DFT results

- Ta5Nb5Mn2 (Pmmm): r²SCAN atomic volume 17 A^3/atom
- Rb<sub>2</sub>MgBr<sub>2</sub>Cl<sub>2</sub> (I4/mmm): DFT-LDA atomic volume 28 A^3/atom